Compound; Symmetry; Case; Method; Remark; Result
SSbTe; P-1, triclinic; -; DFT-PBEsol; -; volume 28 Å³/atom
BrCl5Cs2Ge; I4mm, tetragonal; -; DFT (r2SCAN); doubtful; hole mass (harmonic mean over directions) 1.570 m_e
AlBiIn4P4; Imm2, orthorhombic; -; DFT (LDA); -; formation energy -0.2 eV/atom
Na4Zn; I4/mmm, tetragonal; -; hybrid DFT (HSE06); -; "shear modulus (Hill average) 3.85 GPa; Young's modulus (Hill average) 10.16 GPa; elastic constant C11 15.23 GPa; elastic constant C12 3.95 GPa; elastic constant C13 8.68 GPa; elastic constant C33 11.79 GPa"
Bi2O5Sn; Cmc21, orthorhombic; -; hybrid DFT (HSE06); -; calculated smallest direct gap 3.222 eV
Li2NaP2Y; P-3m1, trigonal; -; MACE-MPA-0 (machine-learned potential); -; "elastic constant C44 45.38 GPa; Poisson's ratio (Hill average) 0.180; longitudinal speed of sound in a polycrystal 6.142 km/s; transverse speed of sound in a polycrystal 3.837 km/s; elastic Debye temperature 479.6 K"
MoWSi4; Cmmm; -; DFT-PBEsol; -; elastic Debye temperature 676.9 K
PtS4Se2Te2Ti3; P1, triclinic; -; PET-OMat-S+D3(BJ) (machine-learned potential); -; "shear modulus (Hill average) 25.56 GPa; Young's modulus (Hill average) 63.27 GPa; Poisson's ratio (Hill average) 0.238"
Ca2PtSe; R-3m, rhombohedral; -; DD-RSH-CAM; -; calculated smallest direct gap 1.647 eV
P2W; C2/m, monoclinic; under uniaxial strain of +3% in the [100] direction; DFT (r2SCAN); -; "longest distance from P to its first shell of neighbours 2.784 Å; mean transverse strain -0.561 %"
MgSSeZn; P1, triclinic; biaxial ε∥ = -2.4%, (001) plane; DFT (r2SCAN); without LO-TO splitting; highest zone-center phonon frequency 362 cm-1
Al2C2La3Y3; Fmmm, orthorhombic; -; DFT-PBEsol; -; volume 25 Å³/atom